First-principles data

Crystal, Space group, System, Method, Remark, Density of states within about 0.2 eV of the Fermi level [states/eV per atom]
tetragonal Zr5Zn (110) surface, #123, 8.9 Å film, HSE06 hybrid DFT, -, 1.222
hexagonal Ti2PBi, #194, -, vdW-DF2, -, 0.460
Ba2PtGa, R3m, "(11-20) surface, 4.5 Å film", rev-vdW-DF2, -, 0.652
tetragonal RhNi (100) surface, #141, 7.2 Å film, DFT-LDA, -, 1.926
hexagonal Ir2B3 (10-10) surface, #194, 10.7 Å film, HSE12, -, 0.156
MoRh4Pt4, I4/mmm, -, SOGGA, -, 0.988
tetragonal Lu2Ni2In (100) surface, #127, 10.8 Å film, HSE06 hybrid DFT, doubtful, 0.409
monoclinic CuIn2Sb2 (001) surface, #14, 8.4 Å film, DFT (PBEsol), doubtful, 0.281